DFT results

According to rev-vdW-DF2, parallel-aligned 2L GaSe under interlayer sliding from AbbA-BccB to AbbA-CaaC stacking (ε_xx = ε_yy = +4%, atomic planes listed from the bottom, A/B/C for anions and a/b/c for cations) (remark: the same calculation in r2SCAN+rVV10 missed its lab check; sensitive to the choice of valence shells) has a width of a shear stacking boundary according to the Frenkel-Kontorova model of 3.66 nm.
According to rev-vdW-DF2, a bilayer of WSSe (Se-W-S from the bottom) on WSSe (S-W-Se from the bottom) sliding from AbA BcB to AbA CaC stacking (at +4% biaxial strain, sites lettered from the bottom, anions in capitals) (remark: the same calculation in r2SCAN+rVV10 missed its lab check; sensitive to the choice of valence shells) has a width of a shear stacking boundary according to the Frenkel-Kontorova model of 3.68 nm.